DFT (LDA) predicts that a neutral vacancy on the titanium sublattice (next to 2 Al, 2 Mo and 8 Ti) in intermetallic Ti<sub>4</sub>MoAl<sub>3</sub> (space group #8) (32-atom simulation cell, with respect to the elemental phases) (remark: doubtful: it includes the strain energy of another functional's geometry) has a formation energy of 2.9 eV.